r²SCAN+rVV10 predicts that monoclinic C16H8Br2N2 in Cc has an electrons per atom (filled shells, Br 4p) of 4.9 and a band centre from the valence band top (filled shells, Br 4p) of -2.85 eV.